otherwise H-terminated Si(110), band of the scissor of SiH2 bonded to Ge and Si (one mode per cell) at the reacting site after the step Si2H6(g) → Si2H5* + H* (at two bonded surface atoms (bare Ge and bare Ge)), slab model with a cell area of 1.3 nm²
functional: rev-vdW-DF2
remark: the product may have lower forms
harm. freq.: 880 cm^-1

AlN(10-10) with 1 ML NH2 atop surface Al and 1 ML H atop surface N (one per site), gain peak (mostly the antisymmetric C-H stretch of CH3 bonded to C) in the infrared difference spectrum (after less before, reacting groups only, field normal to the surface, 20 cm-1 line width) of the step N-H* + Hf(NEtMe)4 → N-Hf(NEtMe)3* + HNEtMe, slab model with a cell area of 0.9 nm²
functional: r2SCAN+rVV10
remark: noisy force constants; the product may have lower forms
harm. freq.: 3092 cm^-1

4H-silicon carbide, O_i-N_C complex, 4H polytype, charge -1, Cs symmetry, local vibrational mode: the 2nd highest of 2 found about its light atoms, mostly of atoms other than the defect's O and N, in a phonon gap
functional: r²SCAN
remark: its lab check passed, but had no case like this; further local modes may be missing
harm. freq.: 664 cm^-1
harmonic frequency ω with the defect oxygen atom labeled as ¹⁸O instead of ¹⁶O: 663 cm^-1
harmonic wavenumber after ¹⁴N → ¹⁵N isotopic substitution at the defect N atom: 662 cm^-1

germanium (100)-(2×1) surface with one OH group and one hydrogen atom per dimer and the groups lined up on one side of the row, band of the rock of CH2 bonded to C and N (mixed with the rock of CH3 bonded to C; rock of CH3 bonded to N; the higher in wavenumber of 2 such; 2 modes per cell) at the reacting site after the step O-H* + Hf(NEtMe)4 → O-Hf(NEtMe)3* + HNEtMe, slab model with a cell area of 1.3 nm²
functional: rev-vdW-DF2
remark: the product may have lower forms
harmonic freq. (intensity-weighted avg.): 1128 cm^-1

α-cristobalite SiO2(101) with 4.9 single silanols per nm², band of the symmetric Mo-Cl stretch of Cl bonded to Mo (one mode per cell) at the reacting site before the step O-MoCl4* + NH3 → O-MoCl3(NH2)* + HCl (earlier: MoCl5 binds at O-H and loses Cl as HCl), 1.6 nm² cell
functional: PBEsol
remark: such values missed their lab check in r2SCAN+rVV10
harm. freq.: 404 cm^-1

monoclinic hafnia, C_i defect, charge +2, C1 symmetry, local vibrational mode: the 2nd highest of 3, an asymmetric O-C-O stretch
functional: PBEsol at r2SCAN's lattice
remark: its lab check passed, but had no case like this
harm. freq.: 1153 cm^-1

α-aluminum oxide in R-3c, H_i-F_O complex, charge -2, C1 symmetry, local vibrational mode: the 3rd highest of 3, a bend or wag of H across its bonds to Al and Al
functional: PBEsol at r2SCAN's lattice
harmonic vibrational frequency (80-site supercell, single k-point): 948 cm^-1

zircon-type hafnium silicate, H_i-B_Si complex, charge 0, C1 symmetry, local vibrational mode: the highest of 4, mainly a stretch of O-H
functional: HSE06 at r2SCAN's lattice
harm. freq.: 3716 cm^-1